Formula; System; Functional; Remark; DOS near EF (about ±0.4 eV) [states/eV per atom]
B11 AuTi; rhenium incorporated on the gold sublattice, 1 in 16; HSE06 hybrid DFT; doubtful: the average over energy may be far from the value at the Fermi level itself, and can even change the other way; 0.399